Simulation summary

Crystal	Space group	Functional	Result
NaBiTe2	P4/mmm	MACE-MPA-0 (machine-learned potential)	volume 32 Å³/atom
Sc2In2GaN5	R3m	revPBE	hole mass (harmonic mean over directions) 0.465 m_e